Computed values

At the r2SCAN+rVV10 with HSE06 band edges level, Sb(0001) on BeO(10−10) (wurtzite structure) shows an n-type Schottky barrier of 5.14 eV.
According to r2SCAN+rVV10 with HSE06 band edges, I41/a CaWO4(001) on Pm-3m SrMnO3(100) has a valence band offset ΔEv (positive if lower in SrMnO3) of -1.56 eV and a conduction band offset ΔEc (positive if lower in SrMnO3) of 2.07 eV.
According to r2SCAN+rVV10, a Fm-3m Ag (111)/R-3m Bi2Te2Se (0001) stack, fit 2 (remark: this method failed a lab check: work of separation) has a work of separation (WoS) of 0.742 J m⁻².
At the r2SCAN+rVV10 with HSE06 band edges level, an I-42d SiO2 (110)/P2_1/c TaON (100) heterostructure shows a valence band offset ΔEv (positive if lower in TaON) of -1.94 eV and a conduction band offset ΔEc (positive if lower in TaON) of 2.81 eV.
According to r2SCAN+rVV10, a P2_13 RuSi (110)/F-43m BAs (110) stack has a work of separation (WoS) of 2.55 J m⁻², a shortest film–substrate distance of 2.00 Å and an interfacial dipole of 0.437 eV.
At the r2SCAN meta-GGA level, an amorphous HfN0.52O1.22/GaN gate stack (remark: a learned potential made the glass) shows a density ρ of the insulating film of 9.63 g/cc and an electronic dielectric constant of the gate insulator of 5.17.
At the r2SCAN meta-GGA level, Be2Si2AsP3 (C2, monoclinic) shows a mass per unit volume of 2.92 g/cc, an E_hull (compound itself excluded from the hull) of 4 meV/atom and an atomization energy per atom of 4.16 eV atom⁻¹.
At the r2SCAN+rVV10 with HSE06 band edges level, a P4_2/nmc HfO2 (001)/P6_3/mmc MoTe2 (0001) heterostructure, fit 2 shows a valence band offset ΔEv (positive if lower in MoTe2) of -3.75 eV and a conduction band offset ΔEc (positive if lower in MoTe2) of 1.34 eV.
According to r2SCAN+rVV10, an I4/mcm Zr2Si (001)/Fd-3m LiGa (100) stack, fit 2 has a work of separation (WoS) of 2.73 J m⁻², a shortest film–substrate distance of 2.57 Å and a work function difference (Zr2Si minus LiGa) of 0.392 eV.
At the r2SCAN+rVV10 level, Pb (001) on a Ti-ended CaTiO3 (010) substrate shows a film–substrate separation of 2.56 Å.
At the r2SCAN+rVV10 with HSE06 band edges level, a P-3m1 Ge2Sb2Te5 (0001)/R-3m YOF (0001) heterostructure shows a valence band offset ΔEv (positive if lower in YOF) of 2.83 eV and a conduction band offset ΔEc (positive if lower in YOF) of -3.50 eV.
At the r2SCAN+rVV10 level, a Fm-3m TiC (100)/I-43d Th3P4 (100) stack shows a shortest film–substrate distance of 1.83 Å and an interfacial dipole of 1.54 eV.